Computed values

An Ag_Pd center (site 1 of 2) in Au₃Pd₄Y [Pmma] (sublattice concentration 1/16) was studied in DFT-HSE06 (remark: doubtful: it includes the strain energy of another functional's geometry), where its energy of substitution equals 0.63 eV.
Within r2SCAN+SOC, a Ti_Nb center (next to 2 Al, 6 Mo and 6 Nb) in AlMo₅Nb₆ [C2/m] (sublattice concentration 1/12) (remark: doubtful: it includes the strain energy of another functional's geometry) is found to have an energy of substitution of -0.11 eV.
A Ga_Zn center in Ca₂Rh₃Zn [R3̄m] (sublattice concentration 1/4) was studied in DFT (LDA) (remark: doubtful: it includes the strain energy of another functional's geometry), where its energy of substitution equals -0.82 eV.
Within DFT-r2SCAN, a Sr_Ca center (13-fold site) in Ca₄In₂O [I4₁/amd] (sublattice concentration 1/16) is found to have an energy of substitution of 0.36 eV.
Within rVV10, a Cl_S center (site 2 of 3) in S₃SeW₂ [P1] (sublattice concentration 1/18) is found to have an energy of substitution of 1.45 eV.
A Ga_Au center in AuGe₂Zr [C2/m] (sublattice concentration 1/8) was studied in DFT-HSE06 (remark: doubtful: it includes the strain energy of another functional's geometry), where its energy of substitution equals -0.75 eV.
Within DFT-r2SCAN, a Cd_Zn center in InLaZn [P6₃mc] (sublattice concentration 1/8) is found to have an energy of substitution of -0.01 eV.
Ta substituting for Hf (8-fold site) in Hf5In3 [P63/mcm] (1 in 20) was studied in DFT-PBEsol, where its energy of substitution equals 0.35 eV.
A Mn_Bi center (11-fold site) in AgAu₄Bi₂In₃ [P3m1] (sublattice concentration 1/6) was studied in PET-OMat-S (machine-learned potential), where its energy of substitution equals 0.17 eV.
A Ge_Ag center in AgCNO [P2₁/m] (sublattice concentration 1/8) was studied in r2SCAN+rVV10, where its energy of substitution equals 1.39 eV.
Within PET-OMat-S (machine-learned potential), Li substituting for Zn (8-fold site) in Ca2Ag4Zn3Al [C222] (1 in 9) is found to have an energy of substitution of -0.10 eV.
Within DFT-r2SCAN, a Cl_Se center in parkerite-type Bi₂Rh₃Se₂ (sublattice concentration 1/8) is found to have an energy of substitution of 0.07 eV.
Within DFT-PBEsol, Mo substituting for V (site 2 of 2) in NbV4B6 [Cmmm] (1 in 16) is found to have an energy of substitution of 0.57 eV.
A Rh_Ti center in Au₂Ti [I4/mmm] (sublattice concentration 1/9) was studied in MS0 (remark: doubtful: it includes the strain energy of another functional's geometry), where its energy of substitution equals 2.41 eV.
A Sc_Ta center (site 3 of 3) in MoTa₅ [C2/m] (sublattice concentration 1/20) was studied in DFT-r2SCAN, where its energy of substitution equals 0.80 eV.
A Pd_Ni center in D011 nickel trialuminide (sublattice concentration 1/8) was studied in DFT-HSE06, where its energy of substitution equals -0.40 eV.
Y substituting for Sc in Sc2MoGa5 [I4mm] (1 in 8) was studied in DFT-HSE06, where its energy of substitution equals 0.22 eV.
Within DFT-HSE06, Cl substituting for B in WB [C2/c] (1 in 14) is found to have an energy of substitution of 7.30 eV.
A Bi_Li center in ferroelectric lithium niobate [R3c] (sublattice concentration 1/8) was studied in mBEEF (remark: doubtful: it includes the strain energy of another functional's geometry), where its energy of substitution equals 6.80 eV.
A substitutional vanadium impurity at the gallium site in gallium nitride (sublattice concentration 1/24) was studied in r2SCAN+D3(BJ)-ATM, where its energy of substitution equals 0.09 eV.
A Sn_Si center in C₂SiTi₂W [P6₃/mmc] (sublattice concentration 1/8) was studied in PET-OMat-S (machine-learned potential), where its energy of substitution equals 0.49 eV.
Within DFT-r2SCAN, a Bi_Te center (site 4 of 5) in Hg₅SeTe₅Zn [P1] (sublattice concentration 1/15) is found to have an energy of substitution of 1.41 eV.
Within SevenNet-l3i5 (machine-learned potential), an In_Ir center in IrNi₃ [P4/mmm] (sublattice concentration 1/8) is found to have an energy of substitution of -0.34 eV.
A Sb_Mo center (11-fold site) in Al₈Mo₃ [C2/m] (sublattice concentration 1/9) was studied in PET-OMAD-S (machine-learned potential), where its energy of substitution equals 2.66 eV.
A Li_Zn center in KSbZn [P6̄m2] (sublattice concentration 1/8) was studied in r2SCAN+D3(BJ), where its energy of substitution equals 0.00 eV.
Within DFT-r2SCAN, Ge substituting for Si (site 2 of 2) in BaSi2 [C2/m] (1 in 16) is found to have an energy of substitution of -0.17 eV.
A Sn_Sb center (site 6 of 8) in GaIn₃Sb₄ [Cm] (sublattice concentration 1/24) was studied in DFT-PBEsol, where its energy of substitution equals 0.62 eV.
Cd substituting for Mg in Mg2In9Bi [P4/mmm] (1 in 4) was studied in DFT-PBEsol, where its energy of substitution equals 0.32 eV.
Within DFT-HSE06, a Nb_Ti center (site 1 of 2) in Cu₂O₈Ti₃ [C2/m] (sublattice concentration 1/6) (remark: not the ground state; doubtful: it includes the strain energy of another functional's geometry) is found to have an energy of substitution of 1.78 eV.
A P_B center (7-fold site) in B₄Ni [R3̄m] (sublattice concentration 1/52) was studied in DFT-r2SCAN, where its energy of substitution equals 1.91 eV.
A Cd_Bi center (site 2 of 2) in Bi₂BrClO₂ [P4mm] (sublattice concentration 1/8) was studied in rev-vdW-DF2, where its energy of substitution equals 2.12 eV.
Within r2SCAN+SOC, a Cd_Al center (next to 6 Al and 8 Ru) in Al₄PtRu₃ [Pmmm] (sublattice concentration 1/16) (remark: doubtful: it includes the strain energy of another functional's geometry) is found to have an energy of substitution of 2.98 eV.